A C atom (bonded to 3 H and N; one of 8 alike) of intact adsorbed Hf(NMe2)4 on bare Mo(110) (coverage 0.89 per nm²) was studied in PBEsol ΔSCF on r2SCAN+rVV10 geometries (remark: not checked against measurements; the hole is probably overscreened in this small cell; a charge-transfer final state, so the main line may lie higher), where its C 1s XPS chemical shift vs. C bonded to 3 H and N in tetrakis(dimethylamido)hafnium vapor with the work function of the adsorbate-free surface added equals 0.22 eV.